4H-SiC, Ca_Si, most stable configuration of each charge state by HSE06 (remark: not checked against measurements) => thermodynamic transition level ε(-1/-2) relative to the valence band maximum at a hydrostatic volumetric strain of -1.5% 1.601 eV, thermodynamic transition level ε(-1/-2) relative to the valence band maximum at a hydrostatic volumetric strain of +1.5% 1.556 eV, Fermi level above E_V at which the stable charge state changes between -1 and -2, with -2% biaxial strain in the (001) plane 1.568 eV, Fermi level above E_V at which the stable charge state changes between -1 and -2, with +2% biaxial strain in the (001) plane 1.408 eV, (-1/-2) charge transition level above the VBM at -1% strain under uniaxial stress along [100], most favorable defect orientation 1.528 eV, (-1/-2) charge transition level above the VBM at +1% strain under uniaxial stress along [100], most favorable defect orientation 1.530 eV
zincblende SiGe, Si_i, chemically ordered alloy, most stable configuration at every charge state by HSE06 (remark: not checked against measurements) => thermodynamic transition level ε(+2/0) relative to the valence band maximum at a hydrostatic volumetric strain of -1.5% 0.375 eV, thermodynamic transition level ε(+2/0) relative to the valence band maximum at a hydrostatic volumetric strain of +1.5% 0.386 eV, defect level (+2/0) above E_v with -2% biaxial strain in the (001) plane, in the energetically preferred orientation 0.255 eV, defect level (+2/0) above E_v with +2% biaxial strain in the (001) plane, in the energetically preferred orientation 0.187 eV, (+2/0) charge transition level above the VBM at -1% strain under uniaxial stress along [110], most favorable defect orientation 0.288 eV, (+2/0) charge transition level above the VBM at +1% strain under uniaxial stress along [110], most favorable defect orientation 0.310 eV
HfO2 in Pca21, N on O's site next to a vacancy of O, in its lowest form at each charge by HSE06 (remark: the supercell may bias an open shell's anisotropy; its two charges lie on unlike sites or axes; not checked against measurements) => thermodynamic transition level ε(0/-1) relative to the valence band maximum at a hydrostatic volumetric strain of -1.5% 4.146 eV, thermodynamic transition level ε(0/-1) relative to the valence band maximum at a hydrostatic volumetric strain of +1.5% 4.145 eV, Fermi level above E_V at which the stable charge state changes between 0 and -1, with -2% biaxial strain in the (001) plane 4.262 eV, (0/-1) charge transition level above the VBM at -1% strain under uniaxial stress along [100] 4.147 eV, (0/-1) charge transition level above the VBM at +1% strain under uniaxial stress along [100] 4.140 eV
α-quartz SiO2, nearest-neighbor As_Si–F_i pair, most stable configuration of each charge state by HSE06 (remark: the supercell may bias an open shell's anisotropy; it may have changed its form; not checked against measurements) => thermodynamic transition level ε(+1/0) relative to the valence band maximum at a hydrostatic volumetric strain of -1.5% 0.167 eV
m-ZrO2, nearest-neighbor V_O–V_O pair, most stable configuration of each charge state by HSE06 (remark: the supercell may bias an open shell's anisotropy; its two charges lie on unlike sites or axes; not checked against measurements) => thermodynamic transition level ε(0/-1) relative to the valence band maximum at a hydrostatic volumetric strain of -1.5% 4.769 eV, thermodynamic transition level ε(0/-1) relative to the valence band maximum at a hydrostatic volumetric strain of +1.5% 4.775 eV, Fermi level above E_V at which the stable charge state changes between 0 and -1, with -2% biaxial strain in the (001) plane 4.902 eV, Fermi level above E_V at which the stable charge state changes between 0 and -1, with +2% biaxial strain in the (001) plane 4.733 eV, (0/-1) charge transition level above the VBM at -1% strain under uniaxial stress along [100] 4.813 eV, (0/-1) charge transition level above the VBM at +1% strain under uniaxial stress along [100] 4.709 eV
α-Al2O3, nearest-neighbor N_O–N_O pair, most stable configuration of each charge state by HSE06 (remark: the supercell may bias an open shell's anisotropy; not checked against measurements) => thermodynamic transition level ε(+2/+1) relative to the valence band maximum at a hydrostatic volumetric strain of -1.5% 2.040 eV, thermodynamic transition level ε(+2/+1) relative to the valence band maximum at a hydrostatic volumetric strain of +1.5% 2.167 eV, Fermi level above E_V at which the stable charge state changes between +2 and +1, with -2% biaxial strain in the (001) plane 1.874 eV, Fermi level above E_V at which the stable charge state changes between +2 and +1, with +2% biaxial strain in the (001) plane 2.113 eV, (+2/+1) charge transition level above the VBM at -1% strain under uniaxial stress along [100], most favorable defect orientation 2.056 eV, (+2/+1) charge transition level above the VBM at +1% strain under uniaxial stress along [100], most favorable defect orientation 2.118 eV
BN in F-43m, #216, Ni_B, most stable configuration of each charge state by HSE06 (remark: not checked against measurements) => thermodynamic transition level ε(+1/0) relative to the valence band maximum at a hydrostatic volumetric strain of -1.5% 0.172 eV, thermodynamic transition level ε(+1/0) relative to the valence band maximum at a hydrostatic volumetric strain of +1.5% 0.132 eV, defect level (+1/0) above E_v with -2% biaxial strain in the (001) plane, in the energetically preferred orientation 0.173 eV, defect level (+1/0) above E_v with +2% biaxial strain in the (001) plane, in the energetically preferred orientation 0.076 eV, (+1/0) charge transition level above the VBM at -1% strain under uniaxial stress along [110], most favorable defect orientation 0.169 eV, (+1/0) charge transition level above the VBM at +1% strain under uniaxial stress along [110], most favorable defect orientation 0.126 eV
hexagonal GaN, Na_Ga, most stable configuration of each charge state by HSE06 (remark: not checked against measurements) => thermodynamic transition level ε(0/-1) relative to the valence band maximum at a hydrostatic volumetric strain of -1.5% 0.881 eV, thermodynamic transition level ε(0/-1) relative to the valence band maximum at a hydrostatic volumetric strain of +1.5% 0.894 eV, Fermi level above E_V at which the stable charge state changes between 0 and -1, with -2% biaxial strain in the (001) plane 0.838 eV, Fermi level above E_V at which the stable charge state changes between 0 and -1, with +2% biaxial strain in the (001) plane 0.807 eV, (0/-1) charge transition level above the VBM at -1% strain under uniaxial stress along [100], most favorable defect orientation 0.833 eV, (0/-1) charge transition level above the VBM at +1% strain under uniaxial stress along [100], most favorable defect orientation 0.847 eV
periclase (MgO), nearest-neighbor F_O–N_O pair, most stable configuration of each charge state by HSE06 (remark: the pair may not be bound; the supercell may bias an open shell's anisotropy; not checked against measurements) => thermodynamic transition level ε(+2/+1) relative to the valence band maximum at a hydrostatic volumetric strain of -1.5% 0.572 eV, thermodynamic transition level ε(+2/+1) relative to the valence band maximum at a hydrostatic volumetric strain of +1.5% 0.655 eV, defect level (+2/+1) above E_v with -2% biaxial strain in the (001) plane, in the energetically preferred orientation 0.497 eV, defect level (+2/+1) above E_v with +2% biaxial strain in the (001) plane, in the energetically preferred orientation 0.670 eV, (+2/+1) charge transition level above the VBM at -1% strain under uniaxial stress along [110], most favorable defect orientation 0.572 eV, (+2/+1) charge transition level above the VBM at +1% strain under uniaxial stress along [110], most favorable defect orientation 0.576 eV
beta-Ga2O3, Mg_Ga, most stable configuration of each charge state by HSE06 (remark: the supercell may bias an open shell's anisotropy; not checked against measurements) => thermodynamic transition level ε(+1/0) relative to the valence band maximum at a hydrostatic volumetric strain of -1.5% 0.382 eV, thermodynamic transition level ε(+1/0) relative to the valence band maximum at a hydrostatic volumetric strain of +1.5% 0.438 eV, Fermi level above E_V at which the stable charge state changes between +1 and 0, with -2% biaxial strain in the (001) plane 0.256 eV, Fermi level above E_V at which the stable charge state changes between +1 and 0, with +2% biaxial strain in the (001) plane 0.498 eV, (+1/0) charge transition level above the VBM at -1% strain under uniaxial stress along [100] 0.366 eV, (+1/0) charge transition level above the VBM at +1% strain under uniaxial stress along [100] 0.454 eV
cubic diamond (C), Re_C, most stable configuration of each charge state by HSE06 => thermodynamic transition level ε(0/-1) relative to the valence band maximum at a hydrostatic volumetric strain of -1.5% 3.239 eV, thermodynamic transition level ε(0/-1) relative to the valence band maximum at a hydrostatic volumetric strain of +1.5% 3.221 eV, defect level (0/-1) above E_v with -2% biaxial strain in the (001) plane, in the energetically preferred orientation 3.240 eV, defect level (0/-1) above E_v with +2% biaxial strain in the (001) plane, in the energetically preferred orientation 3.043 eV, (0/-1) charge transition level above the VBM at -1% strain under uniaxial stress along [110], most favorable defect orientation 3.217 eV, (0/-1) charge transition level above the VBM at +1% strain under uniaxial stress along [110], most favorable defect orientation 3.179 eV
HfZrO4 (hafnium zirconium oxide) in Pc, #7, nearest-neighbor H_i–O_i pair, chemically ordered alloy, most stable configuration at every charge state by HSE06 (remark: not checked against measurements) => thermodynamic transition level ε(+1/-1) relative to the valence band maximum at a hydrostatic volumetric strain of -1.5% 2.000 eV, thermodynamic transition level ε(+1/-1) relative to the valence band maximum at a hydrostatic volumetric strain of +1.5% 1.984 eV, Fermi level above E_V at which the stable charge state changes between +1 and -1, with -2% biaxial strain in the (001) plane 1.983 eV, Fermi level above E_V at which the stable charge state changes between +1 and -1, with +2% biaxial strain in the (001) plane 1.959 eV, (+1/-1) charge transition level above the VBM at -1% strain under uniaxial stress along [100] 1.973 eV, (+1/-1) charge transition level above the VBM at +1% strain under uniaxial stress along [100] 1.998 eV
diamond cubic Si in Fd-3m, #227, Ir_i, most stable configuration of each charge state by HSE06 => thermodynamic transition level ε(0/-1) relative to the valence band maximum at a hydrostatic volumetric strain of -1.5% 0.597 eV, thermodynamic transition level ε(0/-1) relative to the valence band maximum at a hydrostatic volumetric strain of +1.5% 0.662 eV, defect level (0/-1) above E_v with -2% biaxial strain in the (001) plane, in the energetically preferred orientation 0.526 eV, defect level (0/-1) above E_v with +2% biaxial strain in the (001) plane, in the energetically preferred orientation 0.539 eV, (0/-1) charge transition level above the VBM at -1% strain under uniaxial stress along [110], most favorable defect orientation 0.573 eV, (0/-1) charge transition level above the VBM at +1% strain under uniaxial stress along [110], most favorable defect orientation 0.631 eV
hexagonal La2O3 in P-3m1, C on O's site, in its lowest form at each charge by HSE06 (remark: the supercell may bias an open shell's anisotropy; not checked against measurements) => thermodynamic transition level ε(0/-1) relative to the valence band maximum at a hydrostatic volumetric strain of -1.5% 3.026 eV, thermodynamic transition level ε(0/-1) relative to the valence band maximum at a hydrostatic volumetric strain of +1.5% 3.005 eV, Fermi level above E_V at which the stable charge state changes between 0 and -1, with -2% biaxial strain in the (001) plane 2.959 eV, Fermi level above E_V at which the stable charge state changes between 0 and -1, with +2% biaxial strain in the (001) plane 2.950 eV, (0/-1) charge transition level above the VBM at -1% strain under uniaxial stress along [100], most favorable defect orientation 2.986 eV, (0/-1) charge transition level above the VBM at +1% strain under uniaxial stress along [100], most favorable defect orientation 3.011 eV
β-Si3N4 in P63/m, interstitial Si, in its lowest form at each charge by HSE06 (remark: the spin is unsure; the supercell may bias an open shell's anisotropy; not checked against measurements) => thermodynamic transition level ε(+1/0) relative to the valence band maximum at a hydrostatic volumetric strain of -1.5% 3.614 eV, thermodynamic transition level ε(+1/0) relative to the valence band maximum at a hydrostatic volumetric strain of +1.5% 3.569 eV, Fermi level above E_V at which the stable charge state changes between +1 and 0, with -2% biaxial strain in the (001) plane 3.460 eV, Fermi level above E_V at which the stable charge state changes between +1 and 0, with +2% biaxial strain in the (001) plane 3.689 eV, (+1/0) charge transition level above the VBM at -1% strain under uniaxial stress along [100], most favorable defect orientation 3.473 eV, (+1/0) charge transition level above the VBM at +1% strain under uniaxial stress along [100], most favorable defect orientation 3.511 eV
rutile GeO2 in P42/mnm, N on O's site next to interstitial H, in its lowest form at each charge by HSE06 (remark: the supercell may bias an open shell's anisotropy; not checked against measurements) => thermodynamic transition level ε(+1/0) relative to the valence band maximum at a hydrostatic volumetric strain of -1.5% 0.353 eV, thermodynamic transition level ε(+1/0) relative to the valence band maximum at a hydrostatic volumetric strain of +1.5% 0.430 eV, Fermi level above E_V at which the stable charge state changes between +1 and 0, with -2% biaxial strain in the (001) plane 0.352 eV, Fermi level above E_V at which the stable charge state changes between +1 and 0, with +2% biaxial strain in the (001) plane 0.457 eV, (+1/0) charge transition level above the VBM at -1% strain under uniaxial stress along [100], most favorable defect orientation 0.397 eV, (+1/0) charge transition level above the VBM at +1% strain under uniaxial stress along [100], most favorable defect orientation 0.409 eV